Computed values

With RPBE//rev-vdW-DF2, we obtain for Mo((CH3)3CNH2)(NH2)* → Mo(NH2)* + (CH3)3CNH2* on the Mo/N-terminated β-Mo2N(001) surface (remark: this method puts whole depositions too far uphill) a Δ_rE for separately adsorbed species of 0.45 eV. Calculations on the reaction H2* → 2 H* on Ni/Si-terminated NiSi(111) precovered with 10.4 Si per nm² (1.16 nm² cell) with r2SCAN+rVV10//rev-vdW-DF2 (remark: not checked against measurements) yield a Δ_rE for separately adsorbed species of -1.69 eV. Calculations on CH3N(C)CHCN(CH)CH3* → CH3N(C)CHCN(C)CH3* + H* on Co(0001) with rev-vdW-DF2 (remark: not checked against measurements) yield a Δ_rE for separately adsorbed species of -0.31 eV. With optB88-vdW//rev-vdW-DF2, we obtain for cyclo[C(CH2CH)CH(O)CHCHCHCH]* + * → cyclo[C(CHCH)CH(O)CHCHCHCH]* + H* over Ru(10-11) (remark: not checked against measurements) a Δ_rE for separately adsorbed species of -0.46 eV. With optB88-vdW//rev-vdW-DF2, we obtain for the reaction MoOCl4* + SiH3* → MoOCl3* + SiH3Cl* on Mo/Si-terminated tetragonal MoSi2(110) (remark: this method puts whole depositions too far uphill) a Δ_rE for separately adsorbed species of -0.61 eV. With optB88-vdW//r2SCAN+rVV10, we obtain for the reaction CF3COOH → C2O2F3* + H* on a-Si3N4 with an areal density of 4.3 per nm² for NH2 and 4.3 per nm² for NH (surface cell area 1.16 nm²) (remark: not checked against measurements; its edge-sharing tetrahedra may be unusually reactive; one patch of a glass that a learned potential made; the slab has a lower form) an energy change of reaction from isolated reactants to adsorbed products of -1.49 eV. Calculations on the reaction [C4H9S]* + WCl5 → Cl* + [C4H9S]WCl4 at a full inhibitor layer of butanethiol (bound by BuSH → C4H9S* + ½ H2; 5.6 per nm²), less one molecule per cell, on TiN(100) (clean surface) (surface cell area 1.78 nm²) with optB88-vdW//r2SCAN+rVV10 (remark: not checked against measurements; other bonds change too; the reference layer relaxed to a lower form) yield an overall reaction energy, separated reactants to separated products of 0.19 eV. Calculations on the reaction Si-Si + H2O → Si-OH + H-Si of one molecule with one Si-Si bond in hydrogenated amorphous silicon carbide (SiC:H) with 42% H (modelled as Si40C44H60) (mean over 3 typical bonds) with r2SCAN+rVV10 (remark: this method missed its lab check on reaction energies; the glass is a bond-switching model; many such bonds gave no path) yield a ΔE_rxn (vs. free molecule + empty glass, negative = favourable) of 0.05 eV. Calculations on PH2_ad → PH_ad + H_ad on PtSi (011) (Si-terminated, axes b < a < c) with rev-vdW-DF2 (remark: not checked against measurements) yield a Δ_rE for separately adsorbed species of -0.23 eV. With r2SCAN+rVV10, we obtain for the etch step (*Si)2(*SiH)SiF + HF(g) + H2O(g) → (*Si)2SiF2 + *SiH2 + H2O(g) (HF breaking the Si-Si dimer bond, with H2O as the proton's relay; doped with P; P in place of a subsurface Si, two bonds from the site) on Si(100)-2×1 with the dangling bond of every dimer atom saturated by one H (cell area 1.18 nm²) (remark: not checked against measurements; a state is metallic, and so sensitive to the k-mesh; for very heavy doping, and the dopant's effect is uncertain by about 0.1 eV) an overall reaction energy (isolated reactants to isolated products) of -1.42 eV, a final-state energy relative to the separated reactants (products still adsorbed) of -1.63 eV and a desorption energy of the gas-phase product of 0.21 eV. With rev-vdW-DF2//r2SCAN+rVV10, we obtain for the etch step (*O)2SnF2 + HCl(g) → (*O)SnClF2 + *OH (HCl breaking the Sn-O back bond; once the site has reacted with 1 HF; Sn in place of the reacting Si atom; the site also has a dative bond to *OH) on (101) surface of α-cristobalite SiO2 with a single-silanol density of 4.9 nm⁻² (cell area 1.63 nm²) (remark: not checked against measurements) a product energy relative to the separated reactants at the best site found of -1.08 eV. With RPBE//rev-vdW-DF2, we obtain for CN* decomposition to C* and N* over carbon-covered Ir(111) (3.9 C adatoms per nm²) (supercell area of 1.03 nm²) (remark: not checked against measurements; the search may have missed a lower arrangement of the layer) a Δ_rE for separately adsorbed species of 0.82 eV. With rev-vdW-DF2//r2SCAN+rVV10, we obtain for the reaction Hf(NMe2)4 → C8H23HfN4* + H* (by C-H scission; Hf(NMe2)4 = tetrakis(dimethylamido)hafnium) at a full inhibitor layer of thiophene (bound by thiophene → C4H3S* + ½ H2; 4.7 per nm²) on pristine Cu(111) (surface cell area 1.48 nm²) (remark: not checked against measurements; a product has no bond to the surface, and might desorb; the inhibitors move aside, over an unknown barrier) an energy change of reaction from isolated reactants to adsorbed products of 0.96 eV. Calculations on the reaction Rh(C2H4)Cl2* → RhCl2* + C2H4* on Rh(111) with rev-vdW-DF2 (remark: this method puts whole depositions too far uphill) yield a Δ_rE for separately adsorbed species of -0.03 eV. Calculations on the reaction [C4H9S]* + HfCl4 → Cl* + [C4H9S]HfCl3 at a full inhibitor layer of butanethiol (bound by BuSH → C4H9S* + ½ H2; 5.4 per nm²) on pristine Pt(111) (surface cell area 1.67 nm²) with optB88-vdW//r2SCAN+rVV10 (remark: not checked against measurements; the separated products may be too high) yield an overall reaction energy, separated reactants to separated products of 1.85 eV. Calculations on CH3CHCH2* → CH3CHCH* + H* on Mo(110) with r2SCAN+rVV10//rev-vdW-DF2 (remark: not checked against measurements) yield a Δ_rE for separately adsorbed species of -0.56 eV.